Simulation summary

Compound & Symmetry & System & Method & Remark & Defect formation energy [eV] \\
\hline
ZrTa3Al2C2 & P3m1 & neutral Zr vacancy, 32-atom cell, from the pure elements & r²SCAN & - & 4.29 \\
Sr3YPd8 & Cm & neutral Pd vacancy (site 1 of 4), 36-atom cell, from the pure elements & r²SCAN & - & 1.90 \\
GaGe$_2$Sb & I$\bar{4}$2d, #122 & neutral antimony vacancy, 32-atom cell, μ$_i$ = μ$_i$(pure element) & r²SCAN+D3(BJ) & doubtful: it includes the strain energy of another functional's geometry & 3.15 \\
Al$_2$CuPd$_2$Y$_3$Mg & Amm2, #38 & neutral antisite magnesium on the aluminum sublattice, 36-atom cell, μ$_i$ = μ$_i$(pure element) & r²SCAN & - & 0.74 \\
TaNbRu4Rh2 & Pmm2 & neutral Nb vacancy, 32-atom cell, from the pure elements & PBEsol & - & 4.75 \\
Mo$_2$RuVO$_{10}$ & P4, #75 & neutral molybdenum vacancy, 28-atom cell, μ$_i$ = μ$_i$(pure element) & OFR2 & doubtful: it includes the strain energy of another functional's geometry & 7.84 \\
Ga2Se3 & C2/m & neutral Se vacancy (site 3 of 3), 30-atom cell, Ga-rich & r²SCAN+D3(BJ) & - & 0.51 \\
ZnCoY$_2$ & Fm$\bar{3}$m, #225 & neutral yttrium vacancy, 32-atom cell, μ$_i$ = μ$_i$(pure element) & PBEsol & doubtful: the cells may be in different spin or electronic states, so their differences needn't come from the stated change & 2.77 \\
WCoSrBaO$_6$ & F$\bar{4}$3m, #216 & neutral tungsten vacancy, 40-atom cell, μ$_i$ = μ$_i$(pure element) & r²SCAN & not the ground state; doubtful: the run may have ended in a false, metastable or unconverged electronic or spin state & 7.77 \\
CoMnTiGe & F$\bar{4}$3m, #216 & neutral antisite germanium on the cobalt sublattice, 32-atom cell, μ$_i$ = μ$_i$(pure element) & PBEsol & doubtful & 2.80 \\
Mo$_3$Si$_4$ & I4/mmm, #139 & neutral antisite molybdenum on the silicon sublattice (10-fold site), 35-atom simulation cell, Mo-rich chemical potentials & HSE06 & doubtful: it includes the strain energy of another functional's geometry & 1.99 \\
Al$_2$CuRh$_2$FeTi$_2$ & P$\bar{4}$m2, #115 & neutral antisite titanium on the rhodium sublattice (site 1 of 2), 32-atom cell, μ$_i$ = μ$_i$(pure element) & PBEsol & - & 2.25 \\
Al$_6$PdGe$_2$ & P31m, #157 & neutral aluminum vacancy (12-fold site), 27-atom cell, μ$_i$ = μ$_i$(pure element) & MACE-MPA-0 (machine-learned potential) & - & 0.24 \\
Pt$_3$NiCaO$_8$ & R$\bar{3}$m, #166 & neutral antisite calcium on the platinum sublattice, 26-atom cell, μ$_i$ = μ$_i$(pure element) & HSE06 & - & -1.84 \\
MgNi & P63/mmc & neutral Mg-on-Ni antisite, 36-atom cell, Ni-rich & r²SCAN & - & 0.89 \\
Ga$_7$Zn$_5$La & C2, #5 & neutral antisite lanthanum on the gallium sublattice (next to 7 Ga, 1 La and 6 Zn), 26-atom cell, μ$_i$ = μ$_i$(pure element) & r²SCAN & - & -0.29 \\
TaZrScO$_6$ & P4$_2$nm, #102 & neutral antisite zirconium on the tantalum sublattice, 36-atom cell, μ$_i$ = μ$_i$(pure element) & r²SCAN+rVV10 & doubtful: it includes the strain energy of another functional's geometry & 1.33 \\
YAlSi & P31m & neutral Y vacancy, 54-atom cell, from the pure elements & r²SCAN & - & 2.90 \\
Cd8S3Se3Te2 & Pm & neutral H interstitial, 32-atom cell, from the pure elements & vdW-DF2 & doubtful: it includes the strain energy of another functional's geometry & 1.90 \\
Y$_8$Si$_3$Te$_4$Se & R$\bar{3}$m, #166 & neutral carbon interstitial, 32-atom cell, μ$_i$ = μ$_i$(pure element) & PBEsol & - & 1.77 \\
ordered Sn$_{0.1}$Si$_{0.4}$Ge$_{0.5}$ & Imm2, #44 & neutral antisite tin on the germanium sublattice (site 5 of 5), 30-atom cell, μ$_i$ = μ$_i$(pure element) & PBEsol & - & 0.26 \\
ordered Cd$_{0.375}$Zn$_{0.625}$Se & Pmm2, #25 & neutral zinc vacancy (site 1 of 5), 32-atom cell, μ$_i$ = μ$_i$(pure element) & SG4 & doubtful: it includes the strain energy of another functional's geometry & 3.37 \\
Al$_3$IrSc$_4$ & Pmmm, #47 & neutral antisite iridium on the scandium sublattice (next to 4 Al, 4 Ir and 6 Sc), 32-atom cell, μ$_i$ = μ$_i$(pure element) & HSE06 & doubtful: it includes the strain energy of another functional's geometry & 0.67 \\
CdCu$_4$Yb & F$\bar{4}$3m, #216 & neutral antisite copper on the cadmium sublattice, 24-atom cell, μ$_i$ = μ$_i$(pure element) & HSE06 & doubtful: it includes the strain energy of another functional's geometry & 0.46 \\